First-principles data

## ordered Hf$_2$Sn$_{0.5}$Ge$_{0.5}$N (space group No. 187)
r2SCAN meta-GGA results
reflectivity for light of wavelength 450 nm: 56 %
reflectivity for light of wavelength 550 nm: 52 %
reflectivity for light of wavelength 633 nm: 52 %
reflectivity for light of wavelength 650 nm: 53 %